Simulation summary

With RPBE ΔSCF on r2SCAN+rVV10 geometries, we obtain for a C atom (in C5H5; bonded to H and 2 C, and to Ru of the surface; C-C 1.43 to 1.47 Å, C-surface Ru 2.24 Å; one of 3 alike) of the adsorbed product of the step RuCp2 → Ru(C5H5)* + C5H5* on O-precovered Ru(0001) (0.25 ML, hcp sites, 2×2) (surface coverage 0.99 nm⁻²) (remark: not checked against measurements; the product may have lower forms) a core-level C 1s binding-energy shift (relative to C bonded to H, 2 C and Ru in gaseous RuCp2, after adding the adsorbate-free surface's work function) of -0.99 eV. Calculations on Ge2H6 adsorbed on hydroxylated α-cristobalite SiO2(101) with 4.9 single Si–OH groups per nm² (non-dissociative adsorption, θ = 0.61 nm⁻²) with HSE06-D3//r2SCAN+rVV10 (remark: the same calculation in r2SCAN+rVV10 missed its lab check) yield an adsorption energy (negative if bound) of -0.46 eV.